* Sc4Zn3Sn (R-3m): DFT-r2SCAN unscreened Drude plasma energy 2.70 eV, minimum Drude plasma frequency over polarization directions 2.20 eV, lowest plasmon excitation energy 13.71 eV, plasmonic figure of merit −ε′/ε″ at 633 nm 0.02, solar energy absorption of an opaque layer 47 %, visible light transmission (VLT) through a 10 nm film 26 %
* MgZrTeO6 (P-31c): r²SCAN + SOC magnitude of the valence-band spin splitting 0.00 meV, valence-band spin-splitting coefficient α 0.00 eV Å, conduction-band spin splitting 0.00 meV, spin-splitting coefficient α for conduction electrons 0.00 eV Å
* AgMnOTe (P4/nmm): DFT-r2SCAN (remark: metallic, and in good metals electrons carry most of the heat) Pugh's ratio B/G 2.94, longitudinal wave velocity 3.91 km/s, shear sound velocity 1.89 km/s, average elastic wave velocity vm 2.13 km/s, Debye temperature θD 234 K, κph,min 0.58 W/m·K
* Cs2AgCuBr4 (Fddd): r²SCAN+rVV10 energy above the ground-state hull 35 meV/atom, atomization energy per atom 3.05 eV atom⁻¹, density ρ 4.63 g/cm3